## (111) surface of iridium with 25% of its fcc hollows occupied by oxygen in a 2×2 superstructure, surface Ir atom (bonded to 9 Ir, and to C of the adsorbate; 1.2 Å below the adsorbate-free surface's top heavy atom; one of 2 alike) beside intact adsorbed C2H2, 0.98 nm⁻² coverage
r²SCAN ΔSCF on r²SCAN+rVV10 geometries results
remark: a bond of the surface opens
Ir 4f7/2 core-level binding energy relative to E_F (calibrated against one experimental peak): 60.42 eV
ΔBE(Ir 4f7/2) vs. the substrate peak: -0.39 eV
Ir 4f7/2 CLS in the initial-state approximation, relative to the substrate peak: -0.47 eV
Ir 4f7/2 core-level shift from the substrate line (final-state part only): 0.08 eV